Computed values

## CaCe2ZrO6 (R-3)
vdW-DF-cx+U+SOC results
net magnetic moment μ: 0.19 Bohr magnetons per atom

## Pt5In (P-62m)
r2SCAN results
resistivity ρ at 300 K: 25.7 micro-ohm cm

## Ti4TaIr3 (I4/mmm)
OFR2 results
DOS near EF (about ±0.2 eV): 0.451 states/eV per atom

## RbKN2F (C2/m)
LDA results
E_f: -1.36 eV per atom